| Crystal | Space group | Functional | Remark | Magnetic moment [μB/atom] |
|---|---|---|---|---|
| B2O3 | C2 | r2SCAN+rVV10 | - | 0.00 |
| TiZnRb2O4 | I-4, No. 82 | r²SCAN | - | 0.00 |
| Rh3DyB2 | P6/mmm, No. 191 | r²SCAN | 4f moments left out | 0.00 |
| AcScO3 | R-3c, No. 167 | r²SCAN | - | 0.00 |
| InYTeO6 | P321, No. 150 | r²SCAN | - | 0.00 |
| TaTi3Hf2 | P-6m2, No. 187 | r²SCAN | - | 0.09 |
| CaB3C2N | Amm2, No. 38 | HSE | - | 0.00 |
| Ag2HgI4 | P-42m | r²SCAN | - | 0.00 |
| Nb2CN | R-3m, No. 166 | r2SCAN+rVV10 | - | 0.00 |
| Be2Zn3Te5 | C2, No. 5 | HSE | - | 0.00 |
| Cs2TlAlH6 | Fm-3m | HSE | - | 0.00 |
| NOPF6 | R3, No. 146 | rev-vdW-DF2 | - | 0.00 |
| LiBe2BS4 | Pmn21 | GGA-PBEsol | - | 0.00 |
| Sn2Na2O5 | Cmcm, No. 63 | r²SCAN | - | 0.00 |
| Bi2OsSc6 | P-62m, No. 189 | r²SCAN | - | 0.00 |
| NbTaS | P4/nmm, No. 129 | LDA | - | 0.00 |
| Sn3O4 | P21/c | r2SCAN+rVV10 | - | 0.00 |
| SnICl | P21/c, No. 14 | HSE06+D3 | - | 0.00 |
| TlRbCl2 | Amm2, No. 38 | r²SCAN | - | 0.00 |
| AlTa2C MAX phase | P63/mmc, No. 194 | r²SCAN | - | 0.00 |
| rankinite (Ca3Si2O7) | - | r²SCAN | - | 0.00 |
| CsBaP | F-43m | r2SCAN+rVV10 | - | 0.00 |
| Bi2O6C4 | P-1, No. 2 | r2SCAN+rVV10 | - | 0.00 |
| Ag4PdSr | P-6m2, No. 187 | r²SCAN | - | 0.00 |